[rev-vdW-DF2//r2SCAN+rVV10] amorphous Al2O3 with 7.2 OH per nm², Mo(CO)6 adsorbed on a full inhibitor layer of butyltrihydroxysilane (bound by Si(nBu)(OH)3 + OH* → SiC4H11O3* + H2O; 3.6 per nm²), less one molecule per cell,, 1.11 nm² cell (remark: not checked against measurements; one patch of a glass that a learned potential made; the reference layer relaxed to a lower form; the slab has a lower form): adsorption energy of the intact molecule, negative when bound = -0.59 eV
[LAK + a wind-force scattering model] Al₂Sc (No. 227), single Al self-diffusion hop by the vacancy mechanism, 2.67 Å jump with fractional vector 0, 0.25, 0.25 (remark: the same calculation in r2SCAN missed its lab check; its sign is often wrong in transition metals): wind effective valence times resistivity, K, with the current parallel to the atomic jump (negative sign for a wind force along the electron flow) = -191 uOhm cm
[rev-vdW-DF2] Cu in place of one Rh atom 2.2 Å below the Rh(111) surface: height of the copper atom over the uppermost atoms of the pristine surface = -2.20 Å, Δr(Cu) relative to the lattice site = 0.05 Å, nearest-neighbor Cu–Rh distance = 2.65 Å, net Bader charge of Cu = 0.24 e, maximum displacement of the host atoms = 0.04 Å
[RPBE-D3//r2SCAN+rVV10] hydroxylated monoclinic ZrO₂(1̄11) (4.5 bridging OH per nm²) with adsorbed CH₂, coverage 0.75 per nm², intact (remark: not checked against measurements): E_ad (negative values indicate attraction to the surface) = -2.59 eV
[ωB97X-D3(BJ)] transition state of the gas-phase ligand exchange TiCpCl3 + Si2H6 → TiHCpCl2 + SiH3SiH2Cl, singlet path: magnitude of the imaginary vibrational frequency = 228 cm^-1, r_Ti–Si (extra reactant–reactant bond) = 3.10 Å, Mayer bond order of the additional Ti–Si bond between the two reactants = 0.22, sum of Hirshfeld charges on the atoms of the first reactant = 0.05 e
[harmonic transition-state theory on r2SCAN+rVV10//rev-vdW-DF2] surface reaction AlBr₂I* → AlBrI* + Br* on the Al-terminated γ-TiAl(110) surface (remark: the same calculation in rev-vdW-DF2 missed its lab check on barriers; the slab's lower magnetic state isn't used): 200 °C forward rate constant, log10(k/s⁻¹) = 11.5, 300 °C forward rate constant, log10(k/s⁻¹) = 11.7, 400 °C forward rate constant, log10(k/s⁻¹) = 11.8, log10 of the reverse rate coefficient in s⁻¹ per surface site at 300 °C, for unit coverages of the reacting species = 11.7, log₁₀ of the surface reaction probability per collision from the gas phase at 300 °C = 0.0
[LDA] B3-type GaN with Gd at 8.33% cation-site occupancy, stress-free, one quasi-random Ga44Gd4N48 cell (remark: not checked against measurements): lattice constant a = 4.521 Å
[ωB97M-V//ωB97X-D3(BJ)] gaseous OsO2, name: osmium dioxide: multiplicity of the most stable spin state = 3
[scalar-relativistic Hartree-Fock] pair of neutral He and Mg atoms in vacuum, lowest electronic state found, head-on collision, by centre-of-mass energy (remark: not checked against measurements): r_min(E = 1 eV) = 1.886 Å, r_min(E = 3 eV) = 1.374 Å, r_min(E = 10 eV) = 1.027 Å, r_min(E = 30 eV) = 0.771 Å, r_min(E = 100 eV) = 0.4996 Å, r_min(E = 300 eV) = 0.2864 Å
[r2SCAN+rVV10] bare Si(001)-2×1, band of the bend of SiH bonded to three Si (2 modes per cell) at the reacting site after the step SiH3Cl(g) → SiH2Cl* + H* (at the two atoms of one dimer (bare Si and bare Si)), 2.4 nm² cell (remark: the product may have lower forms): harmonic vibrational frequency of the band's lowest mode = 612 cm^-1, harmonic wave number of the uppermost mode in the band = 617 cm^-1
[r²SCAN] BN (No. 216), nitrogen-site silicon (Si_N), charge +2, 3 unpaired electrons: onsite force constant Φ_ii of the silicon atom along any direction = 27.6 eV/Å²
[rev-vdW-DF2] the reaction MoCl2* → MoCl* + Cl* on Mo(110) precovered with 7.1 Cl per nm², 1.12 nm² cell (remark: this method missed its lab check on clean surfaces' barriers; the saddle has no imaginary mode on a rigid slab; the layer rearranges into a higher form than its reference, and a lower one may exist): TS energy shift, covered minus clean surface, gas-referenced = 2.04 eV